According to rev-vdW-DF2 on r²SCAN+rVV10 geometries, one Se atom on free-standing monolayer 1H-WS2 with one S vacancy in the upper face (remark: r2SCAN+rVV10 missed the one such barrier measured; bonds of the sheet break open; the guest pulls one of the sheet's atoms from its place; partly strain, at r2SCAN+rVV10's lattice constant) has an energy relative to an adatom on the pristine sheet, at the transition state for passing through of 4.26 eV. At the HSE06-D3(BJ) on r²SCAN+rVV10 geometries level, one Br atom on free-standing graphene with a six-atom hole (one ring) whose 6 rim atoms are replaced by N (remark: barely checked against measurements) shows a deepest-site energy referenced to an adatom on the defect-free sheet of 0.15 eV. According to RPBE on r²SCAN+rVV10 geometries, one Zr atom on free-standing monolayer 1T-SnS2 with one S vacancy in the upper face (remark: the same calculation in r2SCAN+rVV10 missed its lab check; a lower state that displaces an atom of the sheet isn't counted) has an energy relative to an adatom on the pristine sheet at its deepest site of -2.27 eV. At the HSE06-D3(BJ) on r²SCAN+rVV10 geometries level, one Si atom on suspended graphene with a hexagonal hexavacancy whose 6 edge carbons are substituted with N (remark: barely checked against measurements) shows a deepest-site energy referenced to an adatom on the defect-free sheet of -4.47 eV.